When the aqueous cleavage of the Si-B bond of SiH2(OH)-BH3⁻ (a cluster model of boron-doped silicon) by HF2⁻ with NH4⁺ (reactants plus 3 explicit H2O, preformed etchant complex conc. 1 M, direct non-adduct route) is calculated with LC-ωPBE-D3(BJ)/SMD//B3LYP-D4 (remark: this method missed its lab check; no saddle was found, so a constrained structure stands in for it), the Gibbs energy of the second transition state relative to the separated reactants, Si–F forms and Si–B breaks, 25 °C is 49.6 kJ mol⁻¹. We ran ωB97M-V/SMD//B3LYP-D4 on the aqueous etching reaction in which HF acts with H<sub>3</sub>PO<sub>4</sub> to split the Si–N bond of SiH(OH)<sub>2</sub>-NHSiH<sub>3</sub> (a model cluster for Si3N4) (3 extra explicit H2O, [preassociated etchant] = 1 M, associative mechanism) (remark: this method missed its lab check; no saddle was found, so a constrained structure stands in for it) and found that its relative free energy of TS2 at 25 °C (Si-N cleavage, separated reactants taken as zero) is -12.6 kJ mol⁻¹. When aqueous-phase Si–F hydrolysis of Si(OH)<sub>3</sub>-F by H2O (in neat water with 4 additional explicit waters, associative route) is calculated with LC-ωPBE-D3(BJ)/SMD//B3LYP-D4 (remark: this method missed its lab check; in ωB97M-V/SMD it lies below a neighboring minimum, so is no barrier from that side), the Gibbs energy ΔG of transition state 2 (transfer of hydrogen) relative to the infinitely separated reactants at 25 °C is 38.4 kJ mol⁻¹. We ran ωB97M-V/C-PCM//B3LYP-D4 on F⁻ attack on the Si-Si bond of SiH<sub>3</sub>-SiH<sub>3</sub> in aqueous solution (silicon cluster model) (associative pathway, 4 additional explicit waters, etchant concentration 1 mol/L) (remark: this method missed its lab check; no saddle was found, so a constrained structure stands in for it) and found that its ΔG(TS2, Si–Si cleavage) vs. separated reactants at 25 °C is 81.4 kJ mol⁻¹ and its ΔG‡ for Si-O bond formation via TS3 measured from the separated reactants at 25 °C is 79.8 kJ mol⁻¹. When aqueous-phase scission of the germanium–oxygen bond in Ge(OH)<sub>3</sub>-OGe(OH)<sub>3</sub> (a molecular model for GeO<sub>2</sub>) by HF (associative pathway, 2 additional explicit waters, etchant concentration 1 mol/L) is calculated with ωB97M-V/C-PCM//B3LYP-D4 (remark: this method missed its lab check; in ωB97M-V/SMD it lies below a neighboring minimum, so is no barrier from that side), the Gibbs energy ΔG of transition state 2 (transfer of hydrogen) relative to the infinitely separated reactants at 25 °C is 19.5 kJ mol⁻¹. We ran ωB97M-V/C-PCM//B3LYP-D4 on cleavage of SiH<sub>2</sub>(NH<sub>2</sub>)-SiH<sub>3</sub> at its Si-Si bond by HF in water, as a cluster model for silicon-rich nitride (associative pathway, 3 additional explicit waters, etchant concentration 1 mol/L) (remark: this method missed its lab check; in ωB97M-V/SMD it lies below a neighboring minimum, so is no barrier from that side; a structure keeps a stray imaginary mode) and found that its G(TS2) − ΣG(isolated reactants) for the Si–O bond-forming step at 25 °C is 3.4 kJ mol⁻¹.